Simulation summary

- TiTaAlN (P$\bar{6}$m2): DFT-r2SCAN volume 13 Å³ per atom
- L12 Ni$_{3}$Ge (Pm$\bar{3}$m), biaxially strained by -3% in the (111) plane: MS-PBEl volume 11 Å³ per atom